{"compound": "hexagonal MoTe2 (0001) with a tetragonal Ba2PbO4 (001) overlayer", "method": "r2SCAN+rVV10 with HSE06 band edges", "valence band offset ΔEv (positive if lower in MoTe2) [eV]": -0.445, "conduction band offset ΔEc (positive if lower in MoTe2) [eV]": 0.756}
{"compound": "monoclinic InTaO4 (110) with a cubic RbCl (110) overlayer, lattice match 2", "method": "r2SCAN+rVV10 with HSE06 band edges", "valence band offset ΔEv (positive if lower in InTaO4) [eV]": 0.0427, "conduction band offset ΔEc (positive if lower in InTaO4) [eV]": 0.976}
{"compound": "tetragonal BaTiO3 (100) with a tetragonal LaOBr (001) overlayer", "method": "r2SCAN+rVV10 with HSE06 band edges", "valence band offset ΔEv (positive if lower in BaTiO3) [eV]": -1.08, "conduction band offset ΔEc (positive if lower in BaTiO3) [eV]": 0.657}
{"compound": "TiO2 (100) (P42/mnm) with a trigonal GeO2 (10-11) overlayer", "method": "r2SCAN+rVV10 with HSE06 band edges", "valence band offset ΔEv (positive if lower in TiO2) [eV]": -1.35, "conduction band offset ΔEc (positive if lower in TiO2) [eV]": 0.708}
{"compound": "P63mc InN(11-20) on Fm-3m KH(110)", "method": "r2SCAN+rVV10 with HSE06 band edges", "valence band offset ΔEv (positive if lower in KH) [eV]": 1.58, "conduction band offset ΔEc (positive if lower in KH) [eV]": -2.24}
{"compound": "tetragonal CuGaSe2 (101) with an orthorhombic Rb2P3 (111) overlayer", "method": "r2SCAN+rVV10 with HSE06 band edges", "valence band offset ΔEv (positive if lower in CuGaSe2) [eV]": 1.43, "conduction band offset ΔEc (positive if lower in CuGaSe2) [eV]": 1.42}
{"compound": "R-3m Bi2Se3(0001) on R-3m KLaS2(0001)", "method": "r2SCAN+rVV10 with HSE06 band edges", "valence band offset ΔEv (positive if lower in KLaS2) [eV]": -0.494, "conduction band offset ΔEc (positive if lower in KLaS2) [eV]": -3.72}
{"compound": "tetragonal CuGaSe2 (103) with a tetragonal Cu2ZnGeSe4 (103) overlayer, lattice match 2", "method": "r2SCAN+rVV10 with HSE06 band edges", "valence band offset ΔEv (positive if lower in CuGaSe2) [eV]": 0.151, "conduction band offset ΔEc (positive if lower in CuGaSe2) [eV]": -0.418}
{"compound": "α-CaF2 (110) with a cubic Y2O3 (110) overlayer", "method": "r2SCAN+rVV10 with HSE06 band edges", "valence band offset ΔEv (positive if lower in CaF2) [eV]": 2.73, "conduction band offset ΔEc (positive if lower in CaF2) [eV]": -1.08}
{"compound": "t-ZrO2 (100) with a tetragonal Cu2ZnGeS4 (110) overlayer, lattice match 3", "method": "r2SCAN+rVV10 with HSE06 band edges", "valence band offset ΔEv (positive if lower in ZrO2) [eV]": 2.05, "conduction band offset ΔEc (positive if lower in ZrO2) [eV]": -1.98}
{"compound": "Fd-3m Si(110) on Pn-3m Cu2O(110), fit 2", "method": "r2SCAN+rVV10 with HSE06 band edges", "valence band offset ΔEv (positive if lower in Cu2O) [eV]": 0.641, "conduction band offset ΔEc (positive if lower in Cu2O) [eV]": -0.195}
{"compound": "tetragonal Bi2O2Se (103) with a B3 BeTe (110) overlayer", "method": "r2SCAN+rVV10 with HSE06 band edges", "valence band offset ΔEv (positive if lower in Bi2O2Se) [eV]": 1.07, "conduction band offset ΔEc (positive if lower in Bi2O2Se) [eV]": 2.50}
{"compound": "I-42m Cu2HgSiTe4(001) on Pn-3m Cu2O(110), fit 2", "method": "r2SCAN+rVV10 with HSE06 band edges", "valence band offset ΔEv (positive if lower in Cu2O) [eV]": 0.179, "conduction band offset ΔEc (positive if lower in Cu2O) [eV]": -1.08}
{"compound": "B1 MgO (100) with a cubic SiC2N4 (100) overlayer", "method": "r2SCAN+rVV10 with HSE06 band edges", "valence band offset ΔEv (positive if lower in MgO) [eV]": 0.811, "conduction band offset ΔEc (positive if lower in MgO) [eV]": -0.319}
{"compound": "cubic Cs2TeCl6 (111) with a cubic CeO2 (111) overlayer", "method": "r2SCAN+rVV10 with HSE06 band edges", "valence band offset ΔEv (positive if lower in Cs2TeCl6) [eV]": -0.339, "conduction band offset ΔEc (positive if lower in Cs2TeCl6) [eV]": -0.0505}
{"compound": "tetragonal BaTiO3 (110) with a cubic GaAs (110) overlayer", "method": "r2SCAN+rVV10 with HSE06 band edges", "valence band offset ΔEv (positive if lower in BaTiO3) [eV]": 3.33, "conduction band offset ΔEc (positive if lower in BaTiO3) [eV]": 1.35}
{"compound": "trigonal Ge2Sb2Te5 (0001) with a rhombohedral ZnTiO3 (0001) overlayer", "method": "r2SCAN+rVV10 with HSE06 band edges", "valence band offset ΔEv (positive if lower in Ge2Sb2Te5) [eV]": -1.60, "conduction band offset ΔEc (positive if lower in Ge2Sb2Te5) [eV]": 2.83}
{"compound": "NaCl-type LiI (111) with a monoclinic AlNbO4 (001) overlayer", "method": "r2SCAN+rVV10 with HSE06 band edges", "valence band offset ΔEv (positive if lower in LiI) [eV]": -3.64, "conduction band offset ΔEc (positive if lower in LiI) [eV]": -3.49}
{"compound": "Pm-3m K3OI(110) on P-3m1 Mg3Nb6O11(11-20)", "method": "r2SCAN+rVV10 with HSE06 band edges", "valence band offset ΔEv (positive if lower in Mg3Nb6O11) [eV]": -2.32, "conduction band offset ΔEc (positive if lower in Mg3Nb6O11) [eV]": -1.15}
{"compound": "cubic Rb2Te (111) with a monoclinic La2Si2O7 (001) overlayer", "method": "r2SCAN+rVV10 with HSE06 band edges", "valence band offset ΔEv (positive if lower in Rb2Te) [eV]": -2.30, "conduction band offset ΔEc (positive if lower in Rb2Te) [eV]": 2.12}
{"compound": "cubic PbS (100) with a tetragonal PbTiO3 (210) overlayer", "method": "r2SCAN+rVV10 with HSE06 band edges", "valence band offset ΔEv (positive if lower in PbS) [eV]": -1.46, "conduction band offset ΔEc (positive if lower in PbS) [eV]": 0.951}
{"compound": "I4/mmm Ca4Sb2O(001) on Fd-3m Si(111)", "method": "r2SCAN+rVV10 with HSE06 band edges", "valence band offset ΔEv (positive if lower in Si) [eV]": -0.325, "conduction band offset ΔEc (positive if lower in Si) [eV]": -0.0761}
{"compound": "tetragonal AgLaOS (001) with an orthorhombic SiSe2 (010) overlayer, lattice match 2", "method": "r2SCAN+rVV10 with HSE06 band edges", "valence band offset ΔEv (positive if lower in AgLaOS) [eV]": -1.86, "conduction band offset ΔEc (positive if lower in AgLaOS) [eV]": -1.59}
{"compound": "tetragonal ZnGeAs2 (100) with a monoclinic InGa3N4 (010) [wurtzite (11-20)] overlayer", "method": "r2SCAN+rVV10 with HSE06 band edges", "valence band offset ΔEv (positive if lower in ZnGeAs2) [eV]": -1.18, "conduction band offset ΔEc (positive if lower in ZnGeAs2) [eV]": -0.0141}
{"compound": "M-GdNbO4 (010) with a triclinic HfZrO4 (001) [baddeleyite (001)] overlayer", "method": "r2SCAN+rVV10 with HSE06 band edges", "remark": "4f levels left out", "valence band offset ΔEv (positive if lower in GdNbO4) [eV]": 0.427, "conduction band offset ΔEc (positive if lower in GdNbO4) [eV]": 0.608}
{"compound": "orthorhombic perovskite NaMgF3 (001) with an α-CaF2 (110) overlayer", "method": "r2SCAN+rVV10 with HSE06 band edges", "valence band offset ΔEv (positive if lower in NaMgF3) [eV]": 1.25, "conduction band offset ΔEc (positive if lower in NaMgF3) [eV]": 1.14}
{"compound": "P63/mmc LiO(0001) on I41/a CaWO4(101)", "method": "r2SCAN+rVV10 with HSE06 band edges", "valence band offset ΔEv (positive if lower in CaWO4) [eV]": 1.54, "conduction band offset ΔEc (positive if lower in CaWO4) [eV]": 0.316}
{"compound": "anosovite-type Ta3N5 (001) with an orthorhombic InS (100) overlayer", "method": "r2SCAN+rVV10 with HSE06 band edges", "valence band offset ΔEv (positive if lower in Ta3N5) [eV]": -1.85, "conduction band offset ΔEc (positive if lower in Ta3N5) [eV]": -2.20}
{"compound": "P-3m1 CaMg2N2(10-11) on I-42d CuGaSe2(101)", "method": "r2SCAN+rVV10 with HSE06 band edges", "valence band offset ΔEv (positive if lower in CuGaSe2) [eV]": 0.406, "conduction band offset ΔEc (positive if lower in CuGaSe2) [eV]": 2.35}
{"compound": "rhombohedral RbErO2 (0001) with a cubic spinel ZnAl2S4 (111) overlayer", "method": "r2SCAN+rVV10 with HSE06 band edges", "remark": "4f levels left out", "valence band offset ΔEv (positive if lower in RbErO2) [eV]": 1.25, "conduction band offset ΔEc (positive if lower in RbErO2) [eV]": -0.428}
{"compound": "bixbyite Gd2O3 (110) with a cubic SrO (100) overlayer, lattice match 2", "method": "r2SCAN+rVV10 with HSE06 band edges", "remark": "4f levels left out", "valence band offset ΔEv (positive if lower in Gd2O3) [eV]": 0.261, "conduction band offset ΔEc (positive if lower in Gd2O3) [eV]": -0.356}
{"compound": "hexagonal ScAl3C3 (0001) with a trigonal GeO2 (10-10) overlayer", "method": "r2SCAN+rVV10 with HSE06 band edges", "valence band offset ΔEv (positive if lower in ScAl3C3) [eV]": -4.69, "conduction band offset ΔEc (positive if lower in ScAl3C3) [eV]": 0.0117}